We ran r²SCAN+rVV10 on Th4OsRhTe2 (space group P2/m) and found that its mean Bader charge (Th) is 1.67 e, its mean Bader charge (Os) is -2.23 e, its mean Bader charge (Rh) is -1.99 e and its mean Bader charge (Te) is -1.22 e.